## hexagonal molybdenum dinitride (MoN2) (No. 194)
PBEsol+DMFT results
maximum long-time d-shell magnetic moment in the paramagnetic phase: 0.000 Bohr magnetons
largest instantaneous d-electron local moment: 1.665 Bohr magnetons

## SrCu2O3 (Cmmm), at 10 GPa
PBEsol+DMFT results
maximum long-time d-shell magnetic moment in the paramagnetic phase: 0.774 Bohr magnetons
largest instantaneous d-electron local moment: 0.913 Bohr magnetons

## tetragonal SnMo2CGe2 (No. 119)
PBEsol+DMFT results
maximum long-time d-shell magnetic moment in the paramagnetic phase: 0.166 Bohr magnetons
largest instantaneous d-electron local moment: 1.759 Bohr magnetons
quasiparticle mass renormalization: 1.114

## YRu2GeSi (Fmm2)
PBEsol+DMFT results
maximum long-time d-shell magnetic moment in the paramagnetic phase: 0.043 Bohr magnetons
largest instantaneous d-electron local moment: 1.436 Bohr magnetons
quasiparticle mass renormalization: 1.088

## orthorhombic Co6Zn3Si2Ge (No. 65)
PBEsol+DMFT results
maximum long-time d-shell magnetic moment in the paramagnetic phase: 0.179 Bohr magnetons
largest instantaneous d-electron local moment: 1.325 Bohr magnetons
quasiparticle mass renormalization: 1.445

## Pd (Fm-3m)
PBEsol+DMFT results
maximum long-time d-shell magnetic moment in the paramagnetic phase: 0.135 Bohr magnetons
largest instantaneous d-electron local moment: 0.734 Bohr magnetons
quasiparticle mass renormalization: 1.290

## trigonal NbW3CN3 (No. 156)
PBEsol+DMFT results
maximum long-time d-shell magnetic moment in the paramagnetic phase: 0.063 Bohr magnetons
largest instantaneous d-electron local moment: 1.620 Bohr magnetons
quasiparticle mass renormalization: 1.009

## orthorhombic CrRu5 (No. 65)
PBEsol+DMFT results
maximum long-time d-shell magnetic moment in the paramagnetic phase: 0.573 Bohr magnetons
largest instantaneous d-electron local moment: 2.145 Bohr magnetons
quasiparticle mass renormalization: 1.308

## hexagonal WRh3 (No. 194)
PBEsol+DMFT results
maximum long-time d-shell magnetic moment in the paramagnetic phase: 0.071 Bohr magnetons
largest instantaneous d-electron local moment: 1.277 Bohr magnetons
quasiparticle mass renormalization: 1.146

## 1T-VTe2 (P-3m1), -3% biaxial strain in the (0001) plane
PBEsol+DMFT results
maximum long-time d-shell magnetic moment in the paramagnetic phase: 0.945 Bohr magnetons
largest instantaneous d-electron local moment: 2.118 Bohr magnetons
quasiparticle mass renormalization: 1.912

## tetragonal TiIr
PBEsol+DMFT results
maximum long-time d-shell magnetic moment in the paramagnetic phase: 0.147 Bohr magnetons
largest instantaneous d-electron local moment: 1.572 Bohr magnetons
quasiparticle mass renormalization: 1.129

## monoclinic V4Mo2N3 (No. 5)
PBEsol+DMFT results
maximum long-time d-shell magnetic moment in the paramagnetic phase: 0.220 Bohr magnetons
largest instantaneous d-electron local moment: 1.807 Bohr magnetons
quasiparticle mass renormalization: 1.264